Within r²SCAN, Au6Pd in P4/mmm is found to have an unscreened intraband plasma energy of 6.25 eV, a minimum unscreened ħω_p over polarizations of 5.99 eV, a −Re(ε)/Im(ε) at a wavelength of 633 nm of 0.40, a fraction of incident sunlight absorbed by an opaque specimen of 36 %, a luminous transmittance of a 10 nm thick film of 31 % and a hyperbolic window width of 0.00 eV.

SrPd4Si in Pmma was studied in r²SCAN, where its unscreened intraband plasma energy equals 3.56 eV, its minimum unscreened ħω_p over polarizations equals 2.46 eV, its −Re(ε)/Im(ε) at a wavelength of 633 nm equals 0.25, its fraction of incident sunlight absorbed by an opaque specimen equals 41 %, its luminous transmittance of a 10 nm thick film equals 26 % and its hyperbolic window width equals 0.00 eV.

Within r²SCAN, CHfSbTi in P-3m1 is found to have an unscreened intraband plasma energy of 4.59 eV, a minimum unscreened ħω_p over polarizations of 3.42 eV, a lowest bulk plasmon energy of 19.26 eV, a −Re(ε)/Im(ε) at a wavelength of 633 nm of 0.13, a fraction of incident sunlight absorbed by an opaque specimen of 42 % and a luminous transmittance of a 10 nm thick film of 29 %.

MnCuGaAl in Pmmm was studied in r²SCAN, where its unscreened intraband plasma energy equals 6.42 eV, its minimum unscreened ħω_p over polarizations equals 6.12 eV, its lowest bulk plasmon energy equals 16.82 eV, its −Re(ε)/Im(ε) at a wavelength of 633 nm equals 0.02, its fraction of incident sunlight absorbed by an opaque specimen equals 40 % and its luminous transmittance of a 10 nm thick film equals 27 %.